First-principles data

We ran DFT-r2SCAN on ZrTa3N6 (P2_1/m) and found that its density ρ is 10.88 g/cc, its energy above the convex hull of competing phases is 27 meV atom⁻¹, its crystal binding energy relative to isolated atoms is 7.21 eV per atom and its N(EF) is 0.17 per eV per atom.

When Ti2CuIn (I4/mmm) is calculated with DFT-r2SCAN, the average volume per atom is 16.6 Å³ per atom.

We ran r²SCAN+rVV10 on AgCd2GaS4 (110) (Pmn2_1) and found that its specific surface energy is 0.47 J/m2.

We ran diffusion Monte Carlo on cohesion (with LDA's fixed nodes) on AlSb2S4Br (C2/m) and found that its diffusion Monte Carlo cohesive energy is 3.40 eV per atom.

When CuMg2AlSe4 (I-42m) is calculated with DFT-HSE06, the theoretical VBM–CBM gap is 2.72 eV.

We ran the RPA on formation and cohesion (on r²SCAN's orbitals) on SrZn2 (Imma) and found that its E_coh (RPA) is 1.46 eV per atom and its formation energy in the random phase approximation is -0.214 eV per atom.

When Sc3OsCu2 (P-3m1) is calculated with DFT-r2SCAN, the shear elastic modulus is 51 GPa and the modulus of elasticity in tension is 135 GPa.

When Y2Si3O3N4 (P-421m) is calculated with DFT-r2SCAN, the bulk modulus B is 171 GPa.

When Nb3Rh (Pm-3n) is calculated with DFT-r2SCAN, the energy released on H2 uptake is 0.79 eV per molecule and the first-step gravimetric H2 capacity is 0.26 %.

When half-Heusler TiFeSb is calculated with DFT-r2SCAN, the magnetisation μ_0M computed with the r²SCAN functional is 0.21 T.

We ran DFT-r2SCAN on TiV3 (Fm-3m) and found that its magnetic moment is 0.22 Bohr magnetons per atom.

When rock-salt lanthanum monosulfide is calculated with r²SCAN+rVV10, the theoretical VBM–CBM gap is 0.00 eV. Experiment gives LaS (Fm-3m) a band gap of 0 eV (a metal, no gap).